DFT results

Calculations on SrBiO2I (Cmcm) (-1.5% uniaxial strain along [100]) with DFT-PBEsol (remark: without LO-TO splitting) yield a highest zone-center phonon frequency of 524 cm⁻¹. Calculations on WMg6TeO12 (R-3) with SevenNet-l3i5 (machine-learned potential) (remark: without LO-TO splitting) yield a highest zone-center phonon frequency of 805 cm⁻¹.